First-principles data

Compound	Space group	Case	Method	Mean atomic volume [A^3/atom]
La4Pd2Zn2BC	I4/mmm	-2.4% [100] uniaxial strain	PET-MAD-S 1.6 (machine-learned potential)	23.0